DFT results

r2SCAN meta-GGA run on CsC2As (#63) finished: average volume per atom = 24.0 Å^3/atom
r2SCAN+rVV10 run on WNb2O8 (#11) finished: average volume per atom = 13.9 Å^3/atom